According to PBEsol, TaNbO5 (P2/m) (+0.75% biaxial strain in the (001) plane) (remark: doubtful) has an effective mass of electrons of 0.43 m_e.
According to revPBE, GaYO3 (R-3c) has an effective mass of electrons of 0.50 m_e.
According to SCAN, LaO₃Sc (R-3c, no. 167) has an effective mass of electrons of 1.16 m_e.
According to PBEsol, ordered Sc₀.₇₅In₀.₂₅N (Cmmm, no. 65) (-1.2% biaxial strain in the (001) plane) has an effective mass of electrons of 0.28 m_e.